Simulation summary

crystal & system & method & result \\
\hline
reaction Rh(hfac)(CO)$_{2}$ + N$_{2}$H$_{4}$ → Rh(NH$_{2}$NH)(CO)$_{2}$ + Hhfac in the gas phase & Hhfac: hexafluoroacetylacetone (enol), hfac: hexafluoroacetylacetonate & ωB97X-D3(BJ) & TS entropy at 298 K and 1 bar relative to separated reactants (singlet pathway, step 1 of 2) -169.0 J/(mol K); zero-point vibrational energy (ZPVE) of the transition state relative to the separated reactants for singlet step 1 of 2 4.5 kJ/mol \\
metathesis reaction IrCl3 + SiH(CH3)3 → IrHCl2 + SiCl(CH3)3 in the gas phase & - & ωB97X-D3(BJ) & transition-state entropy at 298 K and 1 bar relative to the separated reactants, triplet path, step 2 of 2 -173.0 J/(mol K); change in zero-point energy from the separated reactants to the transition state of step 2 in the 2-step triplet path 4.2 kJ/mol \\
gas-phase ligand exchange Ru(acac)2(CO)2 + BH3 → RuH(acac)(CO)2 + BH2OC(CH3)(CHC(CH3)(O)) & acac: acetylacetonate & ωB97X-D3(BJ) (ωB97X-V for some structures) & TS entropy at 298 K and 1 bar relative to separated reactants (singlet pathway, step 1 of 2) -154.9 J/(mol K); zero-point vibrational energy (ZPVE) of the transition state relative to the separated reactants for singlet step 1 of 2 10.8 kJ/mol \\
the gas-phase ligand exchange TiCpCl3 + AlH3 → TiHCl3 + AlH2Cp & - & ωB97X-D3(BJ) & TS entropy at 298 K and 1 bar relative to separated reactants (singlet pathway, step 1 of 2) -163.0 J/(mol K); zero-point vibrational energy (ZPVE) of the transition state relative to the separated reactants for singlet step 1 of 2 6.7 kJ/mol \\